DFT results

hydroxylated monoclinic HfO2(001), with 7.6 bridging OH per nm², after adsorbing 3.8 HF per nm², reaction HF(g) → HF(surface, split or whole), 1.05 nm² cell | rev-vdW-DF2//r²SCAN+rVV10 (remark: not checked against measurements) | average ΔE of reaction over the coverage range from zero to the present coverage: -1.41 eV | average reaction energy from 1.9 per nm² to this coverage: -1.29 eV